{"compound": "inward migration of atomic nitrogen at the (100) surface of molybdenum", "system": "4 N adatoms per cell (5.0 per nm²), the least tightly bound one going from its lowest-energy adsorbed state to its lowest-energy absorbed state up to 2.15 Å deep, the rest staying on the surface", "method": "RPBE + harmonic transition-state theory on rescaled rev-vdW-DF2 geometries and vibrations", "remark": "not checked against measurements", "log10 of the rate constant in s⁻¹ (200 °C)": -12.7, "log10 of the rate constant in s⁻¹ (300 °C)": -8.3, "log10 of the rate constant in s⁻¹ (400 °C)": -5.2}
{"compound": "gaseous Ir(C2H5)Cl3I", "method": "r2SCAN-D4//ωB97X-D3(BJ)", "remark": "strong spin-orbit coupling is left out", "energy of the triplet relative to the singlet [kJ/mol]": 10.0}
{"compound": "amorphous In-Ga-Zn-O (In:Ga:Zn = 2:3:1)", "system": "O atom (bonded to 2 In and 1 Ga; 2.55 Å from the defect) at interstitial H (charge -1; as H on metal; nearest metals Ga at 1.9 Å, Ga at 2.0 Å, In at 2.0 Å, Zn at 2.6 Å and In at 3.3 Å)", "method": "r2SCAN meta-GGA", "remark": "not checked against measurements; a learned potential made the glass; usually not the lowest form at this charge; without the cell's charged background, about 0.2 eV higher per unit of positive charge; with the core hole its sign may differ", "initial-state O 1s binding-energy shift (relative to its element's mean in the defect-free film) [eV]": -0.01, "initial-state O 1s binding-energy shift (relative to the same atom without the defect) [eV]": -0.10}
{"compound": "bare monoclinic HfO2(-111)", "system": "Co atom (in C12H10Co2O6; bonded to 5 C and Co, and to O of the surface) of reacted dicobalt hexacarbonyl tert-butylacetylene (rearranged), coverage 0.76 per nm²", "method": "r2SCAN+rVV10", "remark": "other products may be lower", "shortest bond length Co-C [Å]": 1.75, "longest bond length Co-C [Å]": 2.24, "bond length Co-Co [Å]": 2.44, "bond length Co-O (to the surface) [Å]": 1.99, "height above the adsorbate-free surface's top heavy atom [Å]": 2.0}
{"compound": "copper dialuminide", "space_group": "I4/mcm", "system": "vanadium diffusion by exchange with a vacancy, substitutional on the Al site, paired with V_Al", "method": "optB86b-vdW on r2SCAN geometries", "remark": "the same calculation in r2SCAN missed its lab check; an upper bound", "activation energy of diffusion at a fixed vacancy concentration [eV]": 0.63}
{"compound": "the reactant complex of the gas-phase protolysis TaH3Cp2 + HBr → TaH2Cp2Br + H2", "system": "singlet", "method": "ωB97X-D3(BJ)", "Ta-H distance (bond that the reaction breaks) [Å]": 1.78, "Ta-H Mayer bond order (bond that the reaction breaks)": 0.78, "H-Br distance (bond that the reaction breaks) [Å]": 1.48, "H-Br Mayer bond order (bond that the reaction breaks)": 0.81, "Ta-Br distance (bond that the reaction forms) [Å]": 4.11, "Ta-Br Mayer bond order (bond that the reaction forms)": 0.08}
{"compound": "adsorbate-free Y₂O₃(111) in the bixbyite structure", "system": "surface O atom (bonded to 3 Y, and to Mo of the adsorbate; 0.4 Å above the adsorbate-free surface's top heavy atom) beside reacted MoF6 (split into F5Mo (on O and Y) and F (on Y)), adsorption density 0.52 nm⁻²", "method": "r2SCAN+rVV10", "remark": "other products may be lower", "shortest bond length O-Y [Å]": 2.47, "longest bond length O-Y [Å]": 2.81, "bond length O-Mo (to the adsorbate) [Å]": 1.78}
{"compound": "CH₃Br* decomposition to CH₃* + Br* over Mo/N-terminated β-Mo₂N(001)", "method": "harmonic transition-state theory on r2SCAN+rVV10//rev-vdW-DF2", "remark": "the same calculation in rev-vdW-DF2 missed its lab check on barriers; a structure isn't fully relaxed; may include the slab's own magnetism", "log10 of the forward rate constant in s⁻¹ (200 °C)": 13.0, "log10 of the forward rate constant in s⁻¹ (300 °C)": 13.1, "log10 of the forward rate constant in s⁻¹ (400 °C)": 13.1, "log10 of the backward rate constant in s⁻¹ (300 °C, per site at unit coverages)": -6.3, "log10 of the reaction probability per collision from the gas (300 °C)": 0.0}
{"compound": "In dangling bond (backed by two P and one O) with Si in place of the In near the interface of HfO2 on In-terminated InP(001)", "system": "depth 1.0 Å in InP from interface 2, between its lower cation-terminated (001) face and HfO₂", "method": "HSE06 hybrid DFT", "remark": "one site in one model", "net spin moment (charge state 0) [μB]": 0.00, "length of the Si atom's shortest bond, to O (charge state 0) [Å]": 1.639, "intrinsic atomic orbital (IAO) charge of the Si atom (charge state 0) [e]": 1.16}
{"compound": "otherwise uncovered (112̄0) surface of InN", "system": "reaction H2O(g) + CH3* → OH* + CH4(g) (exchange with a surface group; the molecule's H atom bonds to the surface group's C atom, and the rest of the molecule stays on the surface) at a surface In atom, H adsorbed on a neighbouring N atom, 1.40 nm² slab cell", "method": "transition-state theory on RPBE//r2SCAN+rVV10", "remark": "not checked against measurements", "log10 of the rate of crossing the barrier in s⁻¹ (from the gas at 1 Torr, per free site, 400 °C)": -2.3, "log10 of the rate of crossing the barrier in s⁻¹ (from the gas at 1 Torr, per free site, 550 °C)": -1.6, "log10 of the rate of crossing the barrier in s⁻¹ (from the gas at 1 Torr, per free site, 700 °C)": -1.1, "log10 of the rate constant of crossing the barrier in s⁻¹ (from the adsorbed state, 400 °C)": 3.6, "log10 of the rate constant of crossing the barrier in s⁻¹ (from the adsorbed state, 550 °C)": 5.2, "log10 of the rate constant of crossing the barrier in s⁻¹ (from the adsorbed state, 700 °C)": 6.3}
{"compound": "gaseous AlCl2(iPr-amd)", "system": "name: dichloro(N,N'-diisopropylacetamidinato)aluminium", "method": "ωB97M-V without VV10//ωB97X-D3(BJ)", "remark": "not checked against measurements", "mean static electronic polarizability [Å³]": 24.1}
{"compound": "ordered In₀.₇₅Al₀.₂₅As", "space_group": "P4̄3m", "system": "Sr at the Al position, atomically ordered alloy", "method": "HSE06 hybrid DFT", "remark": "spin-orbit coupling matters here, and is left out; not checked against measurements", "transition level above valence band (0/-1) [eV]": 0.30, "transition level below conduction band (0/-1) [eV]": 0.74}